First-principles data

crystal	system	theory	remark	result
fourth transition state in the aqueous cleavage of the Si-N bond of Si(NH2)F2-NHSiH3 (a cluster model of silicon nitride) by HF with H3O⁺	3 further explicit waters, etchant at 1 mol/L, its parts already together, associative path; at this point: Si-F forms and 2 H transfers	ωB97M-V/SMD//B3LYP-D4	-	WBI of the Si–N bond to the leaving group 0.48; IAO partial charge of the central Si 1.93 e; q_IAO(leaving N) -0.93 e; Si-F WBO (bond being formed) 0.12
CH3C on a C54 TiSi2(131) surface terminated by both Si and Ti atoms (indexed with a < b < c)	-	r2SCAN+rVV10//rev-vdW-DF2	the same calculation in rev-vdW-DF2 missed its lab check	E_form using CH4 gas and H2 gas as references 1.49 eV
clean Ru(0001)	N,N-dimethylaniline adsorbed, surface cell area 1.01 nm²	RPBE//r2SCAN+rVV10	not checked against measurements	ΔE_ads for the molecularly adsorbed state (negative = stable) -0.53 eV
the aqueous conversion of [Ce(OH)(H2O)7]²⁺ (dodecahedral, doublet) to [Ce(OH)(H2O)5]²⁺ (octahedral, doublet)	balanced by liquid water	ωB97M-V/SMD//B3LYP-D4 with no outer waters	not checked against measurements	standard Gibbs energy change at 25 °C 9.3 kJ/mol
the aqueous cleavage of the Si-N bond of SiF3-NH2 (a cluster model of silicon nitride) by H3PO4	3 further explicit waters, etchant at 1 mol/L, associative path	ωB97M-V/SMD//B3LYP-D4	this method missed its lab check; another path, with a much lower barrier, may be taken instead; ωB97M-V's Si-N barriers are far below those from measured etch rates	electronic part (gas phase) of the Gibbs activation barrier at 25 °C 92.5 kJ/mol; implicit solvation term in ΔG‡ (25 °C) -14.5 kJ/mol; zero-point energy contribution to the Gibbs free energy of activation at 25 °C -10.0 kJ/mol; thermal enthalpy contribution to the Gibbs free energy of activation at 25 °C -0.3 kJ/mol; ΔG‡ − ΔH‡ at 25 °C (entropic term, −TΔS‡) -0.4 kJ/mol
ClF2⁻ + F dissociation channel of isolated ClF3⁻	-	ωB97M-V//ωB97X-D3(BJ)	not checked against measurements	E_diss at 0 K 0.84 eV
clean W(110)	reaction Ru(acac)2(CO)2 → C12H13O6Ru* + H* (by C-H scission; Ru(acac)2(CO)2 = bis(acetylacetonato)dicarbonylruthenium), 1.48 nm² supercell, gas pressure 10 Pa	transition-state theory on optB88-vdW//r2SCAN+rVV10	r2SCAN+rVV10 missed its lab check on sticking probabilities; a lower path may exist; assumes that the H is carried off; crowded by its periodic images; the adsorbed molecule has a nearly broken bond	log10 of the net turnover frequency in s⁻¹ at 150 °C, neglecting competing reactions -2.7; log10 of the net turnover frequency in s⁻¹ at 250 °C, neglecting competing reactions 0.4; log10 of the net turnover frequency in s⁻¹ at 350 °C, neglecting competing reactions 2.5; log10 of the net turnover frequency in s⁻¹ at 450 °C, neglecting competing reactions 3.7
amorphous InGaO_x (In/Ga = 1/1)	O atom (bonded to 3 In and 1 Ga; 3.92 Å from the defect) at interstitial H (charge +1; as a hydroxyl; nearest metals Ga at 2.5 Å, Ga at 2.7 Å, In at 2.7 Å, In at 2.7 Å and Ga at 2.8 Å)	LAK on r2SCAN geometries	such values missed their lab check; a learned potential made the glass	¹⁷O quadrupolar coupling constant C_Q -3.58 MHz